Calculated properties

cubic antiperovskite Ca₃BiN by DFT-HSE06 => E_form -1.08 eV per atom
ordered TiGe₀.₂₅Si₁.₇₅ (I2₁2₁2₁, no. 24) by DFT-r2SCAN => E_form -0.50 eV per atom